Crystal & Symmetry & Case & Method & Remark & Result \\
\hline
CaBr2·6H2O & P321, trigonal & H vacancy (V_H), Wyckoff position 6g (0.1, 0.42, 0.1) & DD-RSH-CAM & - & (+1/0) defect level above the top of the valence band 2.40 eV; (+1/0) defect level below the bottom of the conduction band 5.11 eV; (0/−1) defect level above the top of the valence band 2.42 eV; (0/−1) defect level below the bottom of the conduction band 5.09 eV \\
RbMnO2 & P-1 & (010) surface, ending in Rb over Rb and 3 O & r²SCAN+U & - & shift of the outer Rb atoms toward the vacuum, relative to the slab midplane -0.15 Å \\
Ge2SiS4 & P21/c, monoclinic & As on the Ge site (As_Ge), 4e site at (0.03, 0.17, 0.28), most favorable growth conditions for the defect & r²SCAN+rVV10 with HSE06 band edges & further charges may be stable & formation energy at the VBM for charge state +1 -0.41 eV; formation energy at the VBM for charge state 0 1.25 eV; formation energy at the VBM for charge state -1 2.81 eV \\
Sr2Cu2ZrS5 & C2/m & (31-1) surface, ending in Cu over SrS, from the bulk band edges & r²SCAN & - & ionisation energy 4.0 eV \\
ErCu4Au & F-43m & (111) surface, ending in Er over Cu & r²SCAN & - & WF 3.2 eV \\
Lu3Al5O12 & Ia-3d & O vacancy & r²SCAN with HSE06 band edges & further charges may be stable & N_unpaired (q = +2) 0.00; N_unpaired (q = +1) 1; N_unpaired (q = 0) 0.00 \\
CuZn(OH)3Cl & P21/m, monoclinic & - & HSE & - & calculated single-layer band gap 3.98 eV \\
K17Fe5O16(010) surface & Cm, monoclinic & outermost layer K, subsurface K and O & r²SCAN+U & - & specific surface energy 0.4 J/m² \\